First-principles data

amorphous InGaZnO4 generated with a cooling rate of 270 K/ps, O atom (bonded to 1 In, 1 Ga and 2 Zn; 3.42 Å from the defect) at interstitial H (charge +1; as a hydroxyl; nearest metals Zn at 2.6 Å, Zn at 2.6 Å, Zn at 2.7 Å, In at 2.9 Å and Ga at 3.1 Å) | r2SCAN (remark: not checked against measurements; a learned potential made the glass; without the cell's charged background, about 0.2 eV higher per unit of positive charge; with the core hole its sign may differ) | initial-state O 1s binding-energy shift (relative to its element's mean in the defect-free film) 0.68 eV | initial-state O 1s binding-energy shift (relative to the same atom without the defect) -0.17 eV
a-InGaZnO (In:Ga:Zn = 1:1:2), O atom (bonded to 2 In and 2 Zn; 3.56 Å from the defect) at interstitial H (charge -1; as H on metal; nearest metals Zn at 1.7 Å, In at 1.9 Å, Ga at 2.9 Å, Zn at 3.4 Å and Zn at 3.5 Å) | r2SCAN (remark: not checked against measurements; a learned potential made the glass; usually not the lowest form at this charge; without the cell's charged background, about 0.2 eV higher per unit of positive charge; with the core hole its sign may differ) | initial-state O 1s binding-energy shift (relative to its element's mean in the defect-free film) 0.52 eV | initial-state O 1s binding-energy shift (relative to the same atom without the defect) 0.02 eV